As measured, ThOBr2 (phase not stated) has a formation enthalpy of -270 kcal/mol (298 K). r²SCAN gives ThOBr<sub>2</sub> [P6<sub>3</sub>/mmc, No. 194] a ΔE<sub>f</sub> of -2.9 eV atom⁻¹. r²SCAN gives NaYO2 [P63/mmc] a ΔE<sub>f</sub> of -3.0 eV atom⁻¹. Experiment gives RbBF4 (Pnma) a formation enthalpy of -1880 kJ/mol. r²SCAN gives rubidium fluoroborate [F-43m, No. 216] a ΔE<sub>f</sub> of -3.2 eV atom⁻¹. r2SCAN+rVV10 predicts that the lithium beryllium bromide LiBeBr<sub>3</sub> [P4<sub>2</sub>/mnm, No. 136] has a ΔE<sub>f</sub> of -1.4 eV atom⁻¹. r2SCAN+rVV10 predicts that the strontium nickel antimonide SrNiSb [P-6m2, No. 187] has a ΔE<sub>f</sub> of -0.7 eV atom⁻¹. r²SCAN gives the ruthenium osmium boride RuOsB<sub>2</sub> [Imm2, No. 44] a ΔE<sub>f</sub> of -0.3 eV atom⁻¹. r²SCAN predicts that the barium palladium hydride Ba<sub>2</sub>PdH<sub>5</sub> [I4mm, No. 107] has a ΔE<sub>f</sub> of -0.5 eV atom⁻¹. r²SCAN predicts that Zr2Al [I4/mcm] has a ΔE<sub>f</sub> of -0.4 eV atom⁻¹.